Crystal & Space group & Functional & Remark & B0 [GPa] \\
\hline
PtCu8 & I4/mmm & PET-MAD-S 1.6 (machine-learned potential) & - & 145 \\
CdZn₃SSe₂Te & #6 & DFT-PBEsol & - & 59 \\
MgCd4S3Te2 & I-4m2 & DFT-PBEsol & - & 51 \\
InAl2P2As & P63mc & DFT-PBEsol & - & 74 \\
Sn₂Ge₄TeS₅ & #6 & MACE-MPA-0 (machine-learned potential) & doubtful: it relaxed to a cell whose proportions differ from the given one's by over 8% & 15 \\
W₂Ta₅CN₆ & #156 & DFT-PBEsol & - & 363 \\
SrMgP2O7 & C2 & DFT-PBEsol & - & 97 \\
AlRbF₂Cl₂ & #123 & DFT (LDA) & - & 61 \\